First-principles data

- (010)-oriented Cd3SSe2 surface (space group Imm2, orthorhombic), 12.7 Å thick film: DFT-PBEsol E_vac − E_CBM 4.5 eV
- Sc2BiO4Br (space group P4/mmm), (101) surface, 10.8 Å film: DFT-PBEsol E_vac − E_CBM 2.9 eV
- (001)-oriented HfO4V surface (space group P2_1, monoclinic), 14.9 Å thick film: DFT-HSE06 (remark: doubtful: the step to a band edge, which was taken from another method's bands, may not hold here) E_vac − E_CBM 2.2 eV
- S3Se5Sn4, 2D slab: DFT (LDA) E_vac − E_CBM 5.6 eV
- RbAuO (space group I4/mmm), (110) surface, 14.0 Å film: HSE06@PBE (remark: doubtful: the step to a band edge, which was taken from another method's bands, may not hold here) E_vac − E_CBM 1.5 eV
- (100)-oriented LiP5 surface (space group Pna2_1, orthorhombic), 5.3 Å thick film: DFT-PBEsol E_vac − E_CBM 3.9 eV
- (100)-oriented GaIn2P3 surface (space group Imm2, orthorhombic), 6.0 Å thick film: DFT (LDA) E_vac − E_CBM 5.0 eV
- (110)-oriented zincblende SiSn surface, hydrogen-terminated film, 6.4 Å thick: LAK E_vac − E_CBM 2.9 eV
- HNaS, (100)-oriented slab, ≈11-Å-thick layer, indices in the ordered crystal's lattice basis: HSE06@PBE E_vac − E_CBM 1.7 eV
- (100)-oriented Al2InSb3 surface (space group I-4m2, tetragonal), 6.7 Å thick film: DFT-r2SCAN E_vac − E_CBM 4.7 eV
- (110)-oriented MgO2Zn surface (space group P4/mmm, tetragonal), 8.5 Å thick film: PBE+D4 E_vac − E_CBM 3.2 eV
- (001)-oriented rutile O2Sn surface (space group P4_2/mnm, tetragonal), 4.8 Å thick film: vdW-DF-cx E_vac − E_CBM 5.8 eV [experiment: O2Sn (P42/mnm): electron affinity = 4.8 eV]
- alpha-OSn, 2D slab, 4 ML: DFT (LDA) E_vac − E_CBM 4.1 eV [experiment: OSn (P4/nmm): electron affinity = 3.8 eV (printed film about 4 nm thick, UPS)]
- Bi2GeTe4, 2D slab, +1% in-plane biaxial strain: DFT-PBE (remark: doubtful) E_vac − E_CBM 4.9 eV
- (110)-oriented diamond cubic Si surface (space group Fd-3m, cubic), hydrogen-terminated film, 11.5 Å thick: vdW-DF-cx E_vac − E_CBM 3.8 eV
- (111)-oriented vacancy-ordered double perovskite Cl6Cs2Sn surface, 11.9 Å thick film: DFT-PBEsol E_vac − E_CBM 4.1 eV
- (110)-oriented BeSe2Zn surface (space group I-42d, tetragonal), 5.8 Å thick film: HSE06@PBE E_vac − E_CBM 3.5 eV
- (11-20)-oriented FH2La surface (space group P6/mmm, hexagonal), 4.1 Å thick film: DFT-r2SCAN E_vac − E_CBM 1.4 eV
- (001)-oriented Ge2O6Ti surface (space group C2, monoclinic), 17.6 Å thick film: DFT-PBEsol E_vac − E_CBM 4.3 eV
- GeSe, S substituting for Se in a sheet, 1 in 18: DFT-PBE E_vac − E_CBM 3.4 eV
- (010)-oriented Al2As2GaP surface (space group Imm2, orthorhombic), 18.0 Å thick film: PBE+SOC E_vac − E_CBM 4.2 eV
- AsGeSe, 2D slab: DFT-PBEsol E_vac − E_CBM 3.8 eV
- Na2Te (space group Fm-3m), (111) surface, 12.3 Å film: DFT-r2SCAN E_vac − E_CBM 1.4 eV
- PtTe2, 2D slab: DFT-HSE06 E_vac − E_CBM 3.9 eV
- (110)-oriented CrCsLiO4 surface (space group F-43m, cubic), 8.7 Å thick film: DFT-PBE (remark: doubtful) E_vac − E_CBM 4.2 eV
- (110)-oriented zincblende InSb surface (space group F-43m, cubic), 11.5 Å thick film: HSE06+D3(BJ) E_vac − E_CBM 3.7 eV [experiment: electron affinity = 4.59 eV (single crystal, (110) face, photoelectric threshold minus gap)]
- (11-20)-oriented Mg3S4Zn surface (space group P-6m2, hexagonal), 4.2 Å thick film: DFT-PBEsol E_vac − E_CBM 3.3 eV
- Ta2AsP, (11-20) film, about 10 Å thick, with Sb for the outermost As: DFT-PBEsol E_vac − E_CBM 4.4 eV
- Bi4GeSnTe8 (space group P-1, triclinic), 2D slab, 1-layer slab: DFT (LDA) E_vac − E_CBM 4.6 eV
- GeSSe (space group P2/m, monoclinic), 2D slab, 4 ML: DFT-r2SCAN E_vac − E_CBM 5.8 eV
- (10-10)-oriented wurtzite AlP surface, 16.7 Å thick film: r2SCAN+rVV10 E_vac − E_CBM 3.8 eV
- (010)-oriented CsGaSe3 surface (space group P2_1/c, monoclinic), 19.2 Å thick film: vdW-DF-cx E_vac − E_CBM 2.2 eV